P on the Ti site at the (131) twin boundary in C54 TiSi<sub>2</sub> (A = 0.73 nm² per solute, unit cell set with c > b > a) was studied in RPBE (remark: not checked against measurements), where its impurity segregation energy at the most favourable site with respect to a substitutional lattice site in bulk TiSi<sub>2</sub> (negative = exothermic) equals -1.06 eV.